Simulation summary

Crystal  Symmetry  System  Functional  Remark  Result  observed
Al2 Ca1 Pb1 Si1  P3m1  -  PET-OMAD-S (machine-learned potential)  -  formation energy per atom -0.16 eV atom⁻¹  -
(112̄0)-oriented ordered Mg₀.₅Cd₀.₅S surface  R3m  slab thickness = 4.1 Å  HSE06@PBE  -  calculated Eg (direct) 3.783 eV  -
Pt8In2As  P4/mmm  Pb substituting for In, 1 in 8  DFT (PBEsol)  -  density of states N(E) averaged over approximately EF ± 0.4 eV 0.436 states/eV per atom  -
willemite-II silicon nitride  -  neutral Hᵢ center, 28-atom supercell, Si-rich conditions  PW91  doubtful: it includes the strain energy of another functional's geometry  ΔEf 3.34 eV  -
Ta3VO10  Pm  -  DFT (PBE)  -  calculated widest band gap in the vicinity of the Fermi level 1.436 eV; calculated energy gap between occupied and unoccupied states 1.436 eV  -
indium arsenide  I4̄m2  P_As center, biaxial ε∥ = -3% on (001), doping level 1/16  HSE06+D3(BJ)-ATM  -  calculated widest band gap in the vicinity of the Fermi level 0.503 eV; calculated energy gap between occupied and unoccupied states 0.503 eV  undoped InAs (F-43m): band gap = 0.35 eV (bulk)
3R-molybdenum diselenide  -  free-standing 2D crystal, N = 4 layers  HSE06@PBE  doubtful  ionization potential (IP) 5.02 eV  -
(100)-oriented Si4 Ta1 W1 surface  C2/m  slab thickness = 4.0 Å  DFT (PBEsol)  -  mean NN distance 2.527 Å; z_max − z_min of the slab's atomic positions 2.488 Å; smallest interatomic separation 2.488 Å  -
Fe4Ni  Fmmm  (010) surface, 4.0 Å film  DFT (PBE)  -  mean NN distance 2.413 Å; z_max − z_min of the slab's atomic positions 1.956 Å; smallest interatomic separation 2.357 Å  -
(110)-oriented magnesium oxide surface  Fm3̄m  slab thickness = 14.9 Å  DFT (PBEsol)  -  mean NN distance 2.064 Å; z_max − z_min of the slab's atomic positions 13.33 Å; smallest interatomic separation 2.007 Å  -
(001)-oriented bcc indium surface  -  slab thickness = 11.2 Å  r2SCAN+rVV10  -  work function Φ 3.98 eV  In (I4/mmm): work function = 4 eV
(112̄0)-oriented wurtzite gallium arsenide surface  -  slab thickness = 8.0 Å  HSE06@PBE  -  calculated Eg (direct) 2.179 eV  bulk GaAs (zincblende, F-43m): band gap = 1.43 eV
tin  -  (100)-cut slab, roughly 12 angstroms thick  DFT (PBE)  doubtful: the k-mesh, or the interpolation on it, may be too coarse  density of states N(E) averaged over approximately EF ± 0.2 eV 0.454 states/eV per atom  -
(100)-oriented Au3 Pd1 surface  C2/m  slab thickness = 14.1 Å  EAM (force field)  -  surface formation energy 1.05 J m-2  -
(110)-oriented fct PtFe surface  -  slab thickness = 5.7 Å  DFT (PBE)  doubtful: it includes the strain energy of another functional's geometry  surface formation energy 2.12 J m-2  -
Cu2 Rh1 Zr3  Cmmm  -  PET-OMAD-S (machine-learned potential)  -  formation energy per atom -0.34 eV atom⁻¹  -
Hf4NbC5  I4/mmm  (110) surface, 6.9 Å film  DFT (PBEsol)  -  surface formation energy 1.88 J m-2  -
CoNiSi2  P21  -  revPBE  -  density of states N(E) averaged over approximately EF ± 0.2 eV 0.406 states/eV per atom  -
(112̄0)-oriented yttrium oxyselenide surface  P3̄m1  slab thickness = 5.8 Å  DFT (PBE)  -  electron affinity (EA) 2.44 eV  -
ordered Mg₀.₅Zn₀.₅Te  R3m  -  r2SCAN meta-GGA  doubtful: it includes the strain energy of another functional's geometry  formation energy per atom -0.79 eV atom⁻¹  -
NbSiAs  P4/nmm  Bi substituting for As, 1 in 8  PET-MAD-S 1.6 (machine-learned potential)  -  ΔE_sub 1.61 eV  -
Fe1 Ge1 Hf1  P6̄2m  -  MS2  doubtful: it includes the strain energy of another functional's geometry  formation energy per atom -0.55 eV atom⁻¹  -
Br1 P1 Ti1  -  free-standing 2D crystal  HSE06 hybrid DFT  -  calculated widest band gap in the vicinity of the Fermi level 2.252 eV; calculated energy gap between occupied and unoccupied states 2.252 eV  -
SiC  R-3m  (11-20) surface, 6.2 Å film  PET-OMat-S (machine-learned potential)  -  surface formation energy 2.49 J m-2  SiC (hexagonal, P63mc): mean surface energy = 3 J/m²